First-principles data

Compound; Case; Method; Remark; Result
the gas-phase reaction AlH2(NHtBu) → AlH + tBuNH2; -; CCSD(T)//PBE0-D3(BJ); not checked against measurements; ΔH‡ (298 K), one step 276.8 kJ/mol
gas-phase reaction SiMe3(NC4H8) + H2O → SiMe2(NC4H8)(OH) + CH4; NC4H8: pyrrolidino; ωB97M-V//PBE0-D3(BJ); "not checked against measurements; the barrier from the reactants' complex may be much higher"; "apparent enthalpy barrier of the single step at 298 K, relative to infinitely separated reactants 178.9 kJ/mol; apparent Gibbs free energy barrier of the single step at 298 K and 1 bar, relative to infinitely separated reactants 230 kJ/mol; apparent Gibbs free energy barrier of the single step at 500 K and 1 bar, relative to infinitely separated reactants 263 kJ/mol; apparent Gibbs free energy barrier of the single step at 700 K and 1 bar, relative to infinitely separated reactants 296 kJ/mol"